## Fe4Mn3YO12 (Immm)
PBE+U results
magnetization M: 0.20 μB per atom

## CrN (I4/mmm, #139), (001)-plane biaxial strain: -1%
DFT-PBEsol results
magnetization M: 0.00 μB per atom